DFT results

| formula | space group | system | method | remark | result |
|---|---|---|---|---|---|
| cubic Al₃Zr | Pm3̄m | (Oᵢ + v_Zr) complex | RPBE | not checked against measurements | E_f − E_f,min for O sites, Al-rich limit bounded by zero native defect formation energy 0.00 eV; E_f − E_f,min for O sites, Zr-rich limit bounded by zero native defect formation energy 0.70 eV; relative formation energy of O (most stable site = 0) at chemical potentials midway between the two limits 0.15 eV |
| clean AlN(101̄0) | - | C atom (bonded to 3 H and Pt; C-Pt 2.05 Å; one of 2 alike) of adsorbed Pt(MeCp)Me3 (with a ligand detached from its metal), adsorbed at an areal density of 1.08/nm² | r2SCAN on r2SCAN+rVV10 geometries | partly dissociated, with a bond stretched by over 18% | ground-state QTAIM charge of C -0.16 e; final-state Bader charge of C, including the core-hole charge -1.04 e; screening electrons gained by the adsorbate with the core hole (Bader count, which overstates charge transfer) 0.34; spread of the C 1s initial-state shifts across like atoms (highest minus lowest) 0.06 eV |
| 4H-SiC | - | (B_Si + C_Si) complex, 4H polytype, charge 0, spin 1/2, on the quasi-cubic site of Si and the quasi-cubic site of Si, about C1 symmetry, nucleus: Si with 4 C at 1.86 to 1.92 Å, 1.92 Å from the atom with the most spin | r2SCAN on HSE06 geometries | the isotropic part lacks core polarization | ²⁹Si Fermi contact term 30.8 MHz; A_dip(²⁹Si) (A∥ = A_iso + 2A_dip) 1.45 MHz |
| transition state for gas-phase ligand exchange between RuHF₄ and BH₃ to give RuH₂F₃ and BH₂F | - | quartet path, step 2 of 2 | ωB97X-V | - | absolute value of the imaginary frequency 146 cm^-1; net Hirshfeld charge on the first reactant moiety -0.15 e; net spin population (α − β) on the first reactant moiety 2.74 |
| ZnEt2 adsorbed on fluorinated rutile GeO2(110), with 5.6 terminal F and 5.6 bridging F per nm² | - | coverage 0.93 × 10¹⁴ cm⁻², molecular state | r2SCAN+rVV10 | the gap nearly closes, so it's sensitive to the cell and method | non-local dispersion part of the adsorption energy -0.37 eV |
| indium interstitial near the heterointerface of an amorphous Al₂O₃ film on amorphous InGa₃Zn₂O₈ | - | 1.0 Å into the amorphous Al2O3 from interface 1, bonded to 4 O at charge +3 | HISS | one site in one model; shallow levels aren't counted; includes a wider rearrangement of the stack; the defect moves or rebonds away from this site | charge state stable throughout the band gap of amorphous InGa₃Zn₂O₈ 3 e |
| In-Ga-Zn oxide (amorphous, 3:2:1 metal atomic ratio) | - | Ga atom (bonded to 4 O; 3.64 Å from the defect) at an O vacancy (charge +2; the missing O was bonded to 2 In, 1 Ga and 1 Zn; nearest metals Ga at 2.0 Å, In at 2.1 Å, Zn at 2.2 Å, In at 2.2 Å and In at 3.4 Å) | r2SCAN | such values missed their lab check; a learned potential made the glass | NQCC C_Q for Ga-71 13.5 MHz; asymmetry parameter η of the electric field gradient tensor 0.50 |
| Ta2N | P-31m | In migration by the interstitial mechanism | optB86b-vdW on r2SCAN geometries | not checked against measurements | in-plane migration barrier, (001) plane 1.37 eV; E_m (3D), upper bound 3.14 eV; transition-state solution energy of In, highest saddle, vs. elemental bulk In 10.32 eV |
| bare amorphous InGaZnO4 | - | etch step *GaF + HF(g) → *GaF-F + H (on 1 O), where F is shared with In (HF splitting its H-F bond; once the site has reacted with 1 HF), at a site with one Ga that starts bonded to O at 1.87, O at 1.89, O at 1.90, O at 1.94 and F at 2.20 Å, 1.16 nm² cell | rev-vdW-DF2//r2SCAN+rVV10 | not checked against measurements; one patch of a glass that a learned potential made; the reference surface relaxed to a lower form | adsorption energy E_ads before reaction (negative = exothermic) -0.60 eV |
| Ge-Ge bond cleavage in Ge(GeH₃)(OH)F-GeH₃ (a cluster model of germanium) by OH⁻ in aqueous solution | - | explicit solvation by 3 further H2O, 1 mol dm⁻³ etchant, by an associative mechanism | PBE0-D3(BJ)/SMD//B3LYP-D4 | this method missed its lab check; the change with temperature is unreliable; ωB97M-V's barriers for Ge and SiGe are far above those from measured etch rates | log10 of the Eyring rate constant per bond (s⁻¹) at 80 °C and 1 M etchant 1.5 |
| the aqueous oxidation of the In-As bond of In(OH)2(H2O)-AsH2 (a cluster model of InAs) by H2O2 with H3O⁺ | - | 3 further explicit waters, etchant at 1 mol/L, its parts already together, multistep oxidation | PBE0-D3(BJ)/SMD//B3LYP-D4 | this method missed its lab check; B3LYP-D4 and ωB97M-V disagree, so the saddle may be misplaced; the metal has fewer neighbors than in many solids, so may react far more easily than its film; the metal may hold too few waters; ωB97M-V's barriers on metals are below measured ones | ΔG‡ at 25 °C (maximum rise in G from the reactants or any prior minimum) 90.6 kJ mol⁻¹; log10 of the pseudo-first-order Eyring rate constant per bond in s⁻¹ at 25 °C and 1 mol/L preassociated etchant -3.1 |
| ZnO | - | (Ag_Zn + In_Zn) complex, charge +1, spin 1/2, about C1 symmetry, nucleus: In with 4 O at 2.01 to 2.06 Å, part of the defect, 3.55 Å from the atom with the most spin | HSE06 | - | e²Qq/h of ¹¹⁵In -95.6 MHz; η_Q 0.43; local spin population from Voronoi analysis 0.000 electrons |